The reaction SiMe2(nOct)(NMe2) → SiMe2(nOct)* + NMe2* (SiMe2(nOct)(NMe2) = (dimethylamino)dimethyl(octyl)silane) on clean Mo(110) (cell footprint 1.54 nm²) was studied in r²SCAN+rVV10 (remark: this method missed its lab check on barriers; crowded by its periodic images), where its E$_{TS}$ − E$_{IS}$, with the adsorbed state as initial state (IS) equals 0.57 eV and its E$_{TS}$ relative to the separated reactants equals -1.57 eV.
Within B3LYP-D4/C-PCM with no outer waters, [MoOF$_4$(H$_2$O)] in water (distorted octahedral structure, 2S + 1 = 1) is found to have a max. harmonic vib. freq. of 3815 cm^-1.